First-principles data

According to RPBE//r2SCAN+rVV10, the removal of one surface atom as Nb(g) on initially bare Nb(110), after adsorbing 6.5 Br per nm² (0.92 nm² cell) (remark: not checked against measurements; an upper bound) has a lowest removal energy found among the sites, with any ligands supplied by the surface of 7.53 eV.

According to RPBE//r2SCAN+rVV10, the removal of one surface atom as SiI(g) on H-covered 4H-SiC(0001) face (H:Si = 1:1 in the top layer) after 1.0 H per nm² are replaced by I (lateral cell area of 0.98 nm²) (remark: not checked against measurements; an upper bound; on the hexagonally stacked one of this polytype's two terraces) has a lowest removal energy found among the sites, with any ligands supplied by the surface of 7.91 eV.

At the RPBE//r2SCAN+rVV10 level, the removal of one surface atom as IrF6(g) on Ir(100) slab, initially bare, with F surface coverage of 27.2 atoms per square nanometre (lateral cell area of 1.18 nm²) (remark: not checked against measurements; a rebuilt layer, which a real surface needn't reach; an upper bound) shows a lowest removal energy found among the sites, with any ligands supplied by the surface of -0.32 eV.

At the HSE06//r2SCAN+rVV10 level, the removal of one surface atom as H2O(g) on bare ZrO2(001) (monoclinic, rearranged, 2.8 HCl adsorbed per nm²) (lateral cell area of 1.07 nm²) (remark: not checked against measurements; a rebuilt layer, which a real surface needn't reach; an upper bound) shows a lowest removal energy found among the sites, with any ligands supplied by the surface of 1.67 eV.

At the r2SCAN+rVV10 level, the removal of one surface atom as H2O(g) on restructured a-Ta2O5 with OH groups after adsorption of 6.3 HCl molecules per nm² (lateral cell area of 1.27 nm²) (remark: not checked against measurements; a rebuilt layer, which a real surface needn't reach; an upper bound; one patch of a glass that a learned potential made; the starting surface has a lower form) shows a lowest removal energy found among the sites, with any ligands supplied by the surface of 0.72 eV.

At the rev-vdW-DF2//r2SCAN+rVV10 level, the removal of one surface atom as CCl(g) on diamond(111), with one H on each top C atom, after replacing 9.1 H per nm² by Cl (lateral cell area of 0.88 nm²) (remark: not checked against measurements; an upper bound) shows a lowest removal energy found among the sites, with any ligands supplied by the surface of 8.49 eV.

At the r2SCAN+rVV10 level, the removal of one surface atom as H2O(g) on siloxane-bridged α-quartz SiO2(0001) with 2.8 HCl/nm² adsorbed on the bare surface (lateral cell area of 1.44 nm²) (remark: not checked against measurements; a rebuilt layer, which a real surface needn't reach; an upper bound) shows a lowest removal energy found among the sites, with any ligands supplied by the surface of 2.22 eV.

According to RPBE//r2SCAN+rVV10, the removal of one surface atom as Pd(g) on Pd(111) slab, initially bare, with F surface coverage of 30.5 atoms per square nanometre (lateral cell area of 0.79 nm²) (remark: not checked against measurements; a rebuilt layer, which a real surface needn't reach; an upper bound; its electronic state is in doubt) has a lowest removal energy found among the sites, with any ligands supplied by the surface of 2.66 eV.

According to HSE06//r2SCAN+rVV10, the removal of one surface atom as WO2Cl2(g) on initially unmodified, bare monoclinic WO3(001) in which 2.8 O per square nanometre have each given way to 2 Cl (lateral cell area of 1.08 nm²) (remark: not checked against measurements; an upper bound) has a lowest removal energy found among the sites, with any ligands supplied by the surface of 1.92 eV.

According to HSE06//r2SCAN+rVV10, the removal of one surface atom as AlCl3(g) on AlN(0001) with 75% of the surface Al atoms terminated by OH and 25% by H2O, after adsorption of 6.0 HCl/nm² (lateral cell area of 1.00 nm²) (remark: not checked against measurements; a rebuilt layer, which a real surface needn't reach; an upper bound; the polar slab has an unscreened field; the starting surface has a lower form) has a lowest removal energy found among the sites, with any ligands supplied by the surface of 2.43 eV.

At the HSE06//r2SCAN+rVV10 level, the removal of one surface atom as SrF2(g) on reconstructed hydroxylated tetragonal SrTiO3(001), SrO-terminated, with OH bridging two Sr and lattice OH, after replacing 5.0 OH per nm² by F (lateral cell area of 1.21 nm²) (remark: not checked against measurements; an upper bound) shows a lowest removal energy found among the sites, with any ligands supplied by the surface of 3.51 eV.

According to RPBE//r2SCAN+rVV10, the removal of one surface atom as H2O(g) on hydroxylated β-Ga2O3(010) (5.8 terminal and 5.8 bridging OH/nm²) after adsorption of 5.8 HF/nm² (lateral cell area of 1.37 nm²) (remark: not checked against measurements; an upper bound; the starting surface has a lower form) has a lowest removal energy found among the sites, with any ligands supplied by the surface of 0.52 eV.

According to r2SCAN+rVV10, the removal of one surface atom as H2O(g) on rutile SnO2(110), initially clean, with 9.3 adsorbed H per nm² (lateral cell area of 1.29 nm²) (remark: not checked against measurements; a rebuilt layer, which a real surface needn't reach; an upper bound; sensitive to the slab's thickness) has a lowest removal energy found among the sites, with any ligands supplied by the surface of 0.74 eV.

At the RPBE//r2SCAN+rVV10 level, the removal of one surface atom as SiBr2(g) on initially clean Si(111)-(2×2) adatom–rest-atom surface after adsorption of 15.6 Br atoms per nm² (lateral cell area of 1.53 nm²) (remark: not checked against measurements; a rebuilt layer, which a real surface needn't reach; an upper bound) shows a lowest removal energy found among the sites, with any ligands supplied by the surface of 0.94 eV.

At the r2SCAN+rVV10 level, the removal of one surface atom as SiCl4(g) on amorphous Si2N2O with 1.7 NH2, 3.4 OH and 3.4 NH per nm², after adsorbing 6.8 HCl per nm² (1.18 nm² cell) (remark: not checked against measurements; a rebuilt layer, which a real surface needn't reach; an upper bound; one patch of a glass that a learned potential made; the starting surface has a lower form) shows a lowest removal energy found among the sites, with any ligands supplied by the surface of 5.14 eV.

At the r2SCAN+rVV10 level, the removal of one surface atom as PH3(g) on InP(110) surface carrying 10.9 adsorbed hydrogen atoms per nm², with no adsorbates beforehand (lateral cell area of 1.47 nm²) (remark: not checked against measurements; a rebuilt layer, which a real surface needn't reach; an upper bound) shows a lowest removal energy found among the sites, with any ligands supplied by the surface of 0.73 eV.

According to HSE06//r2SCAN+rVV10, the removal of one surface atom as GeBr(g) on initially bare Ge(100), with buckled dimers (p(2×2)), after adsorbing 4.7 Br per nm² (1.28 nm² cell) (remark: not checked against measurements; an upper bound) has a lowest removal energy found among the sites, with any ligands supplied by the surface of 4.52 eV.

At the r2SCAN+rVV10 level, the removal of one surface atom as ZrI(g) on ZrN(100) surface carrying 1.2 adsorbed iodine atoms per nm², with no adsorbates beforehand (lateral cell area of 0.84 nm²) (remark: not checked against measurements; an upper bound) shows a lowest removal energy found among the sites, with any ligands supplied by the surface of 8.92 eV.

According to r2SCAN+rVV10, the removal of one surface atom as NO(g) on initially clean NbN(100) with 1.3 nm⁻² N exchanged for O (lateral cell area of 0.78 nm²) (remark: not checked against measurements; a rebuilt layer, which a real surface needn't reach; an upper bound) has a lowest removal energy found among the sites, with any ligands supplied by the surface of 7.45 eV.

According to HSE06//r2SCAN+rVV10, the removal of one surface atom as GeF4(g) on initially bare rutile GeO2(110), after adsorbing 5.6 HF per nm² (1.07 nm² cell) (remark: not checked against measurements; an upper bound; sensitive to the slab's thickness) has a lowest removal energy found among the sites, with any ligands supplied by the surface of 3.98 eV.

At the RPBE//r2SCAN+rVV10 level, the removal of one surface atom as AlBr3(g) on α-Al2O3(1-102) (initially bare) at a coverage of 6.6 HBr/nm² (lateral cell area of 1.22 nm²) (remark: not checked against measurements; a rebuilt layer, which a real surface needn't reach; an upper bound) shows a lowest removal energy found among the sites, with any ligands supplied by the surface of 0.95 eV.

At the RPBE//r2SCAN+rVV10 level, the removal of one surface atom as ZnBr2(g) on initially bare (10-10) surface of wurtzite ZnO, with 3.0 nm⁻² O each replaced by 2 Br (lateral cell area of 1.34 nm²) (remark: not checked against measurements; a rebuilt layer, which a real surface needn't reach; an upper bound) shows a lowest removal energy found among the sites, with any ligands supplied by the surface of 0.92 eV.

According to r2SCAN+rVV10, the removal of one surface atom as Ta(g) on Ta(110) slab, initially bare, with Cl surface coverage of 6.5 atoms per square nanometre (lateral cell area of 0.92 nm²) (remark: not checked against measurements; an upper bound) has a lowest removal energy found among the sites, with any ligands supplied by the surface of 9.42 eV.

According to RPBE//r2SCAN+rVV10, the removal of one surface atom as CuCl(g) on HCl/Cu2O(111) (7.3 molecules nm⁻² adsorbed on the clean surface) (lateral cell area of 1.24 nm²) (remark: not checked against measurements; a rebuilt layer, which a real surface needn't reach; an upper bound) has a lowest removal energy found among the sites, with any ligands supplied by the surface of 1.99 eV.

At the rev-vdW-DF2//r2SCAN+rVV10 level, the removal of one surface atom as CuF2(g) on Cu(100) slab, initially bare, with F surface coverage of 7.9 atoms per square nanometre (lateral cell area of 1.01 nm²) (remark: not checked against measurements; an upper bound) shows a lowest removal energy found among the sites, with any ligands supplied by the surface of 3.34 eV.

According to RPBE//r2SCAN+rVV10, the removal of one surface atom as GaF3(g) on initially bare GaN(10-10), after replacing 3.0 N per nm² by 3 F each (0.99 nm² cell) (remark: not checked against measurements; an upper bound) has a lowest removal energy found among the sites, with any ligands supplied by the surface of 2.34 eV.

At the RPBE//r2SCAN+rVV10 level, the removal of one surface atom as H2O(g) on fluorinated anatase TiO2 (001) surface (4.7 terminal F/nm²) with 3.1 HF/nm² adsorbed (lateral cell area of 1.28 nm²) (remark: not checked against measurements; a rebuilt layer, which a real surface needn't reach; an upper bound) shows a lowest removal energy found among the sites, with any ligands supplied by the surface of 0.50 eV.

According to r2SCAN+rVV10, the removal of one surface atom as H2O(g) on hydroxylated bixbyite Y2O3(111) (3.1 bridging OH/nm²) after adsorption of 1.0 HCl/nm² (lateral cell area of 1.94 nm²) (remark: not checked against measurements; a rebuilt layer, which a real surface needn't reach; an upper bound) has a lowest removal energy found among the sites, with any ligands supplied by the surface of 2.02 eV.

At the RPBE//r2SCAN+rVV10 level, the removal of one surface atom as MgF2(g) on fluorinated MgO(111), with 13.1 bridging F per nm², after adsorbing 1.1 HF per nm² (0.92 nm² cell) (remark: not checked against measurements; an upper bound) shows a lowest removal energy found among the sites, with any ligands supplied by the surface of 4.02 eV.

According to rev-vdW-DF2//r2SCAN+rVV10, the removal of one surface atom as AuF3(g) on Au(100) slab, initially bare, with F surface coverage of 8.9 atoms per square nanometre (lateral cell area of 1.34 nm²) (remark: not checked against measurements; a rebuilt layer, which a real surface needn't reach; an upper bound) has a lowest removal energy found among the sites, with any ligands supplied by the surface of 3.14 eV.